Computed values

Within SevenNet-l3i5 (machine-learned potential), Sn2CGe (R3m) (remark: without LO-TO splitting) is found to have a highest optical phonon frequency at Γ of 571 cm⁻¹.
LaAl2Ge2 (lanthanum aluminum germanide) (P-3m1) ((0001) in-plane biaxial strain of -0.75%) was studied in PET-MAD-S 1.6 (machine-learned potential) (remark: without LO-TO splitting), where its highest optical phonon frequency at Γ equals 306 cm⁻¹.
Within DFT-r2SCAN, MgMnZr2O6 (R3) is found to have a magnetization M of 0.00 Bohr magnetons per atom.
Within RPBE+D3, ordered Mg0.75Zn0.25O (Cmmm) is found to have a theoretical Eg^dir of 3.280 eV.
Within optB88-vdW, Zr5S2Se8 (P-3m1) is found to have a volume per atom of 25.5 Å³ per atom.
Within DFT (LDA), SnSb2O6 (R3) is found to have a volume per atom of 14.6 Å³ per atom.
SiSeI2 (C2/m) (on the lattice of SiSeBr2) was studied in DFT (LDA), where its electronic DOS in a window of about ±0.2 eV centered on the Fermi energy equals 0.244 states/eV per atom.
BaSrNb2O6 (barium strontium niobium oxide) (Fm-3m) ((001) in-plane biaxial strain of +0.5%) was studied in DFT-r2SCAN, where its electronic DOS in a window of about ±0.2 eV centered on the Fermi energy equals 0.257 states/eV per atom, its strain-induced change in total energy equals 0.799 meV atom⁻¹ and its mean in-plane stress (negative in compression) equals 1.900 GPa.
the Mn-Fe-Ni compound MnFe2Ni3 (Pmmm) ((100) in-plane biaxial strain of -1.2%) was studied in DFT-PBEsol, where its cell length a equals 2.470 Å, its b lattice parameter equals 3.500 Å, its length of lattice vector c equals 7.303 Å, its D_calc equals 9.015 g/cm3, its avg. NN distance rNN equals 2.431 Å and its shortest Ni–X distance (X in the first shell) equals 2.426 Å.
Si3GeSn2 (I-4m2) (pressurized to 2 GPa) was studied in SevenNet-l3i5 (machine-learned potential), where its lowest optical-branch frequency at the BZ center (negative for an imaginary mode) equals 74.09 cm⁻¹.
Pb2HfTiO6 (P4/mmm) (at 3 GPa) was studied in DFT-r2SCAN (remark: doubtful), where its electron effective mass equals 0.79 mₑ.
Zr2AlN (P63/mmc) (+0.8% biaxial strain in the (0001) plane) was studied in TPSS, where its electronic DOS in a window of about ±0.2 eV centered on the Fermi energy equals 0.379 states/eV per atom.